First-principles data

amorphous Ga-Zn-O with Ga:Zn = 1:1, O atom (bonded to 2 Ga and 1 Zn; 3.07 Å from the defect) at interstitial H (charge -1; as H on metal; nearest metals Zn at 1.7 Å, Zn at 1.8 Å, Ga at 2.5 Å, Zn at 3.1 Å and Ga at 3.3 Å)
functional: r2SCAN meta-GGA
remark: not checked against measurements; a learned potential made the glass; usually not the lowest form at this charge; without the cell's charged background, about 0.2 eV higher per unit of positive charge; with the core hole its sign may differ
initial-state O 1s core-level binding energy shift relative to the O average in the defect-free film: -0.30 eV
ΔE_B(O 1s, initial state) with respect to the same site in the defect-free cell: -0.13 eV

amorphous oxide with a metal composition of In:Ga:Zn = 2:1:1, O atom (bonded to 1 In and 3 Zn; 3.16 Å from the defect) at an O vacancy (charge +2; the missing O was bonded to 3 In and 1 Zn; nearest metals In at 2.4 Å, Zn at 2.5 Å, In at 2.6 Å, In at 2.6 Å and In at 3.4 Å)
functional: r2SCAN meta-GGA
remark: not checked against measurements; a learned potential made the glass; without the cell's charged background, about 0.2 eV higher per unit of positive charge; with the core hole its sign may differ
initial-state O 1s core-level binding energy shift relative to the O average in the defect-free film: 0.38 eV
ΔE_B(O 1s, initial state) with respect to the same site in the defect-free cell: -0.12 eV

amorphous Ga-Zn-O with Ga:Zn = 1:5, O atom (bonded to 1 Ga and 2 Zn; 3.59 Å from the defect) at interstitial H (charge -1; as a hydroxyl; nearest metals Ga at 2.4 Å, Zn at 2.5 Å, Zn at 2.5 Å, Zn at 2.6 Å and Zn at 3.0 Å)
functional: r2SCAN meta-GGA
remark: not checked against measurements; a learned potential made the glass; it may ionize in a larger cell; metals trap two of the electrons, and in HSE06 such forms are almost never as stable as charge +1; includes a lasting rearrangement of the glass; without the cell's charged background, about 0.2 eV higher per unit of positive charge; with the core hole its sign may differ
initial-state O 1s core-level binding energy shift relative to the O average in the defect-free film: -0.34 eV
ΔE_B(O 1s, initial state) with respect to the same site in the defect-free cell: -0.23 eV

amorphous In-Ga-Zn oxide (In:Ga:Zn = 1:1:4), O atom (neighbours Zn at 2.02 Å (which has 5 O), Zn at 2.04 Å (4 O), In at 2.11 Å (4 O), Zn at 2.19 Å (6 O); 2.56 Å from the defect) at interstitial H (charge -1; as H on metal; nearest metals Zn at 1.7 Å, In at 1.8 Å, Zn at 2.6 Å, Ga at 3.2 Å and Zn at 3.2 Å)
functional: r2SCAN meta-GGA
remark: not checked against measurements; a learned potential made the glass; usually not the lowest form at this charge; without the cell's charged background, about 0.2 eV higher per unit of positive charge; with the core hole its sign may differ
initial-state O 1s core-level binding energy shift relative to the O average in the defect-free film: -0.74 eV
ΔE_B(O 1s, initial state) with respect to the same site in the defect-free cell: -0.54 eV

underdense amorphous InGaZnO4 of density 5.53 g/cm³, O atom (bonded to 3 In; 2.82 Å from the defect) at interstitial H (charge +1; as a hydroxyl; nearest metals Zn at 2.3 Å, Zn at 2.4 Å, In at 2.5 Å, Ga at 2.7 Å and Ga at 3.4 Å)
functional: r2SCAN meta-GGA
remark: not checked against measurements; a learned potential made the glass; without the cell's charged background, about 0.2 eV higher per unit of positive charge; with the core hole its sign may differ
initial-state O 1s core-level binding energy shift relative to the O average in the defect-free film: -0.64 eV
ΔE_B(O 1s, initial state) with respect to the same site in the defect-free cell: -0.03 eV

amorphous In-Ga-Zn oxide (In:Ga:Zn = 4:1:1), O atom (bonded to 4 In; 3.15 Å from the defect) at an O vacancy holding one H (charge -1; as H on metal; the missing O was bonded to 4 In; nearest metals In at 1.8 Å, In at 2.0 Å, In at 2.6 Å, In at 2.8 Å and In at 3.4 Å)
functional: r2SCAN meta-GGA
remark: not checked against measurements; a learned potential made the glass; it may ionize in a larger cell; metals trap two of the electrons, and in HSE06 such forms are almost never as stable as charge +1; without the cell's charged background, about 0.2 eV higher per unit of positive charge; with the core hole its sign may differ
initial-state O 1s core-level binding energy shift relative to the O average in the defect-free film: -0.24 eV
ΔE_B(O 1s, initial state) with respect to the same site in the defect-free cell: -0.03 eV

amorphous oxide with a metal composition of In:Ga:Zn = 5:1:6, O atom (bonded to 3 In and 1 Zn; 2.60 Å from the defect) at interstitial H (charge -1; as H on metal; nearest metals In at 1.9 Å, In at 1.9 Å, In at 2.8 Å, Zn at 3.0 Å and Zn at 3.2 Å)
functional: r2SCAN meta-GGA
remark: not checked against measurements; a learned potential made the glass; usually not the lowest form at this charge; without the cell's charged background, about 0.2 eV higher per unit of positive charge; with the core hole its sign may differ
initial-state O 1s core-level binding energy shift relative to the O average in the defect-free film: 0.01 eV
ΔE_B(O 1s, initial state) with respect to the same site in the defect-free cell: -0.07 eV

amorphous In-Zn-O with In:Zn = 5:1, O atom (bonded to 4 In; 3.04 Å from the defect) at an O vacancy (charge +2; the missing O was bonded to 4 In; nearest metals In at 2.1 Å, In at 2.2 Å, In at 2.4 Å, In at 2.8 Å and In at 3.6 Å)
functional: r2SCAN meta-GGA
remark: not checked against measurements; a learned potential made the glass; without the cell's charged background, about 0.2 eV higher per unit of positive charge; with the core hole its sign may differ
initial-state O 1s core-level binding energy shift relative to the O average in the defect-free film: 0.40 eV
ΔE_B(O 1s, initial state) with respect to the same site in the defect-free cell: 0.01 eV

amorphous In-Ga-Zn oxide (In:Ga:Zn = 10:1:1), O atom (bonded to 2 In and 1 Ga; 3.08 Å from the defect) at an O vacancy holding one H (charge -1; as H on metal; the missing O was bonded to 3 In; nearest metals Ga at 1.6 Å, In at 2.1 Å, In at 2.1 Å, In at 2.2 Å and In at 3.9 Å)
functional: r2SCAN meta-GGA
remark: not checked against measurements; a learned potential made the glass; it may ionize in a larger cell; metals trap two of the electrons, and in HSE06 such forms are almost never as stable as charge +1; without the cell's charged background, about 0.2 eV higher per unit of positive charge; with the core hole its sign may differ
initial-state O 1s core-level binding energy shift relative to the O average in the defect-free film: 0.42 eV
ΔE_B(O 1s, initial state) with respect to the same site in the defect-free cell: 0.17 eV

amorphous oxide with a metal composition of In:Ga:Zn = 1:3:2, O atom (bonded to 3 Ga; 3.93 Å from the defect) at interstitial H (charge +1; as a hydroxyl; nearest metals Zn at 2.5 Å, In at 2.5 Å, Ga at 2.5 Å, Zn at 2.6 Å and In at 2.7 Å)
functional: r2SCAN meta-GGA
remark: not checked against measurements; a learned potential made the glass; without the cell's charged background, about 0.2 eV higher per unit of positive charge; with the core hole its sign may differ
initial-state O 1s core-level binding energy shift relative to the O average in the defect-free film: 0.20 eV
ΔE_B(O 1s, initial state) with respect to the same site in the defect-free cell: -0.49 eV

amorphous In-Zn oxide (In:Zn = 1:3), O atom (bonded to 2 In and 2 Zn; 2.69 Å from the defect) at interstitial H (charge -1; as H on metal; nearest metals Zn at 1.7 Å, Zn at 1.8 Å, Zn at 2.5 Å, Zn at 2.6 Å and Zn at 3.0 Å)
functional: r2SCAN meta-GGA
remark: not checked against measurements; a learned potential made the glass; usually not the lowest form at this charge; includes a lasting rearrangement of the glass; without the cell's charged background, about 0.2 eV higher per unit of positive charge; with the core hole its sign may differ
initial-state O 1s core-level binding energy shift relative to the O average in the defect-free film: 0.17 eV
ΔE_B(O 1s, initial state) with respect to the same site in the defect-free cell: -0.31 eV

amorphous-phase Ga2O3, O atom (bonded to 3 Ga; 3.98 Å from the defect) at an O vacancy (charge 0; the missing O was bonded to 3 Ga; nearest metals Ga at 1.5 Å, Ga at 1.7 Å, Ga at 2.0 Å, Ga at 2.8 Å and Ga at 3.1 Å)
functional: r2SCAN meta-GGA
remark: not checked against measurements; a learned potential made the glass; with the core hole its sign may differ
initial-state O 1s core-level binding energy shift relative to the O average in the defect-free film: -0.45 eV
ΔE_B(O 1s, initial state) with respect to the same site in the defect-free cell: 0.00 eV